Simulation summary

Compound  Case  Method  Remark  Reaction energy (final less initial state) [eV]
near-interfacial oxygen vacancy in the GeO2/Ge(001) system  1.9 Å into the amorphous GeO2 from interface 1, total charge 0, reaction: Ge-Ge + H2O → Ge-OH + H-Ge  HSE06 hybrid DFT  one path at one site in one model; may include a change elsewhere in the stack; the products have a lower arrangement; not checked against measurements  0.72
a Si dangling bond (backed by three O) near the interface of SiO2 on Si(001)  3.1 Å into the amorphous SiO2 from interface 1, total charge 0, reaction: Si-Cl + H2O → Si-OH + HCl  r²SCAN+rVV10  one path at one site in one model; the reactants have a lower arrangement; the products have a lower arrangement; not checked against measurements  -0.61
regular near-interface Si-O bond for (100)-oriented orthorhombic Hf0.5Zr0.5O2 on amorphous SiO2  0.1 Å into the amorphous SiO2 from interface 2, total charge 0, reaction: among the atoms of Si-O + H2, a step that breaks Si-O and H-H and forms Zr-O, Si-H and O-H  RPBE  one path at one site in one model; not checked against measurements  2.02